Formula, Space group, Case, Theory, Remark, Minimum Er–O interatomic distance in charge state +2 [Å], off-center displacement of Er (charge state +2) [Å], Minimum Er–O interatomic distance in charge state +1 [Å], off-center displacement of Er (charge state +1) [Å], Minimum Er–O interatomic distance in charge state 0 [Å], off-center displacement of Er (charge state 0) [Å]
MgAl2O4 spinel, Fd-3m, Er on Al's site, DD-RSH-CAM, this charge state isn't settled, 2.08, 0.36, 2.08, 0.07, 2.17, 0.00